Computed values

| compound | symmetry | case | theory | calculated band gap Eg [eV] | expt. |
|---|---|---|---|---|---|
| rhombohedral RbBrF2 | R-3m | - | DD-RSH-CAM | 7.85 | - |
| orthorhombic InCo6Fe5 | Immm | (001) in-plane biaxial strain of +0.8% | HISS | 0.00 | - |
| SrSn2Se3 | Immm | - | HSE03 | 0.86 | - |
| monoclinic CoCaF5 | C2/m | - | CAM-B3LYP | 7.73 | - |
| monoclinic Cd5SrSe6 | C2/m | - | HSE06 | 1.36 | - |
| tetragonal MoV3C4 | P4/mmm | at the lattice parameters of V3CrC4 | r²SCAN | 0.00 | - |
| Y4SnPTe2 | P2/m | P2/m order with 46% unlike pairs | GGA-PBEsol | 0.00 | - |
| rhombohedral Ag2O | R-3m | - | HSE06+D3(BJ) | 0.00 | Ag2O (Pn-3m): band gap 1.2 eV (approximate value) |